Calculated properties

ordered Ta₀.₇₅Nb₀.₂₅C [P-6m2], Cl on the C site (Cl_{C}) (next to 5 Ta), 1 in 16
functional: PBE
substitution energy E_sub: 3.1 eV

TiNb₃Al₂C₂ [P3m1], B on the C site (B_{C}) (next to 6 Nb), 1 in 8
functional: PET-OMAD-S (machine-learned potential)
substitution energy E_sub: 0.4 eV